Computed values

According to r2SCAN+rVV10, an AbA CaC-stacked parallel heterobilayer of WS<sub>2</sub> atop MoS<sub>2</sub> (sites lettered from the bottom, anions in capitals, strained to a common lattice, in an applied vertical field D/ε0, positive upward, atoms held fixed) (remark: not checked against measurements) has a total energy referenced to the AbA BcB-stacked structure (both at -2 V/nm) of 0.13 meV per unit cell, a total energy referenced to the AbA BcB-stacked structure (both at -1 V/nm) of -0.39 meV per unit cell, a total energy referenced to the AbA BcB-stacked structure (both at -0.4 V/nm) of -0.70 meV per unit cell, a total energy referenced to the AbA BcB-stacked structure (both at 0 V/nm) of -0.90 meV per unit cell, a total energy referenced to the AbA BcB-stacked structure (both at 0.4 V/nm) of -1.11 meV per unit cell and a total energy referenced to the AbA BcB-stacked structure (both at 1 V/nm) of -1.42 meV per unit cell.